{"formula": "TiTa2Si2", "sg": "P4/mbm", "xc": "DFT (LDA)", "remark": "doubtful: it includes the strain energy of another functional's geometry", "formation energy [eV/atom]": -0.74}
{"formula": "LaIBr", "sg": "P21/m", "xc": "vdW-DF-C09", "formation energy [eV/atom]": -1.93}
{"formula": "Mg3Cd2HgSe6", "sg": "P3m1", "xc": "DFT-HSE06", "formation energy [eV/atom]": -1.01}
{"formula": "Sc2Ni3MnGe4", "sg": "P-4m2", "xc": "DFT (LDA)", "remark": "doubtful: it includes the strain energy of another functional's geometry", "formation energy [eV/atom]": -0.58}
{"formula": "HfTa2SiC4", "sg": "P3m1", "xc": "DFT-r2SCAN", "formation energy [eV/atom]": -0.15}
{"formula": "AgWP2S6", "sg": "P2/c", "xc": "r2SCAN+rVV10", "formation energy [eV/atom]": -0.41}
{"formula": "NiAg2Mn2O6", "sg": "R3", "xc": "DFT-r2SCAN", "formation energy [eV/atom]": -1.38}
{"formula": "AuNiSn4", "sg": "I-4m2", "xc": "WC", "remark": "doubtful: it includes the strain energy of another functional's geometry", "formation energy [eV/atom]": 0.04}
{"formula": "Ni5GaP", "sg": "P4/mmm", "xc": "r2SCAN+rVV10", "formation energy [eV/atom]": -0.46}
{"formula": "BaZrHf2O7", "sg": "C2", "xc": "DFT-PBEsol", "formation energy [eV/atom]": -3.42}
{"formula": "Au2Al2GeO6", "sg": "C2/m", "xc": "SevenNet-l3i5 (machine-learned potential)", "formation energy [eV/atom]": -1.78}
{"formula": "Mo4IrPt2Ni", "sg": "Amm2", "xc": "TM", "remark": "doubtful: it includes the strain energy of another functional's geometry", "formation energy [eV/atom]": -0.10}